Simulation summary

When the reaction OH* + MeSO3H → O3SMe* + H2O (MeSO3H = methanesulfonic acid) on SiOCH model surface of methylated a-SiO2 (2.8 Si-CH3/nm², 1.4 OH/nm²) (1.45 nm² cell, gas at 10 Pa) is calculated with transition-state theory on rev-vdW-DF2//r²SCAN+rVV10 (remark: not checked against measurements; one patch of a glass that a learned potential made; the slab may have a lower form), the Arrhenius activation energy of the gaseous product's desorption step, 250 °C is 0.26 eV and the log10 k_des (k_des in s⁻¹) for the gaseous product at 250 °C is 11.7. We ran transition-state theory on HSE06-D3(BJ)//r²SCAN+rVV10 on the reaction CH3O3S* + H2 → MeSO3H + H* at a full inhibitor layer of methanesulfonic acid (bound by MeSO3H + OH* → CH3SO3* + H2O; 3.6 per nm²) on a-Al2O3 slab with 7.2 surface OH per nm² (1.11 nm² cell, gas at 10 Pa) (remark: r2SCAN+rVV10 missed its lab check on layers' densities and losses; one patch of a glass that a learned potential made; the reference surface relaxed to a lower form; the slab has a lower form) and found that its Arrhenius activation energy of the gaseous product's desorption step, 250 °C is 1.26 eV and its log10 k_des (k_des in s⁻¹) for the gaseous product at 250 °C is 5.8. When the reaction O-H* + Si(nPr)(OMe)3 → O-Si(nPr)(OMe)2* + MeOH (Si(nPr)(OMe)3 = trimethoxy(propyl)silane) on TiN(111) capped by 1 ML O in the next-layer N positions, with one in three O bearing H (0.93 nm² cell, gas at 10 Pa) is calculated with transition-state theory on rev-vdW-DF2//r²SCAN+rVV10 (remark: not checked against measurements), the Arrhenius activation energy of the gaseous product's desorption step, 250 °C is 0.46 eV and the log10 k_des (k_des in s⁻¹) for the gaseous product at 250 °C is 11.1. We ran transition-state theory on optB88-vdW//r²SCAN+rVV10 on the reaction [C6H13S]* + HfCl4 → Cl* + [C6H13S]HfCl3 at a full inhibitor layer of hexanethiol (bound by HexSH + OH* → C6H13S* + H2O; 4.2 per nm²) on a-HfO2 slab with 6.7 surface OH per nm² (1.19 nm² cell, gas at 10 Pa) (remark: not checked against measurements; in the adsorbed product the ligand only bridges to the surface; one patch of a glass that a learned potential made; other bonds change too; the separated products may be too high; with estimated vibrations) and found that its Arrhenius activation energy of the gaseous product's desorption step, 250 °C is 1.15 eV and its log10 k_des (k_des in s⁻¹) for the gaseous product at 250 °C is 9.5. We ran transition-state theory on HSE06-D3(BJ)//r²SCAN+rVV10 on the reaction N-H* + SiMe3(NEt2) → N-SiMe3* + HNEt2 (SiMe3(NEt2) = (diethylamino)trimethylsilane) on amorphous Si3N4, surface groups: 4.3 NH2/nm² + 4.3 NH/nm² (1.16 nm² cell, gas at 10 Pa) (remark: not checked against measurements; its edge-sharing tetrahedra may be unusually reactive; one patch of a glass that a learned potential made; the slab has a lower form) and found that its Arrhenius activation energy of the gaseous product's desorption step, 250 °C is 0.53 eV and its log10 k_des (k_des in s⁻¹) for the gaseous product at 250 °C is 12.0. We ran transition-state theory on ωB97M-V//r²SCAN+rVV10 on the reaction [C2H3O2]* + Ru(tmm)(CO)3 → [C2H3O2]Ru(tmm)(CO)2* + CO (Ru(tmm)(CO)3 = tricarbonyl(trimethylenemethane)ruthenium) at a full inhibitor layer of acetic acid (bound by AcOH + OH* → C2H3O2* + H2O; 3.9 per nm²), less one molecule per cell, on amorphous Ta2O5 with 4.7 OH per nm² (1.27 nm² cell, gas at 10 Pa) (remark: not checked against measurements; one patch of a glass that a learned potential made; the slab has a lower form; with estimated vibrations) and found that its Arrhenius activation energy of the gaseous product's desorption step, 250 °C is 0.15 eV and its log10 k_des (k_des in s⁻¹) for the gaseous product at 250 °C is 12.8. When the reaction C5H7O2* + H* → Hacac at a full inhibitor layer of acetylacetone (enol) (bound by Hacac + OH* → C5H7O2* + H2O; 2.0 per nm²) on a-TiO2 slab with 4.1 surface OH per nm² (1.46 nm² cell) is calculated with transition-state theory on HSE06-D3(BJ)//r²SCAN+rVV10 (remark: r2SCAN+rVV10 missed its lab check on layers' densities and losses; one patch of a glass that a learned potential made), the Arrhenius activation energy of the gaseous product's desorption step, 250 °C is 1.51 eV and the log10 k_des (k_des in s⁻¹) for the gaseous product at 250 °C is 3.5. When the reaction O-H* + HfCp2Me2 → O-Hf(C5H5)2Me* + CH4 (HfCp2Me2 = bis(cyclopentadienyl)dimethylhafnium) on amorphous WO3 with 4.1 OH/nm² (model of the native oxide on W) (1.46 nm² cell, gas at 10 Pa) is calculated with transition-state theory on r²SCAN+rVV10 (remark: not checked against measurements; one patch of a glass that a learned potential made), the Arrhenius activation energy of the gaseous product's desorption step, 250 °C is 0.13 eV, the log10 of the product desorption prefactor in s⁻¹ (250 °C) is 12.7 and the log10 k_des (k_des in s⁻¹) for the gaseous product at 250 °C is 11.5.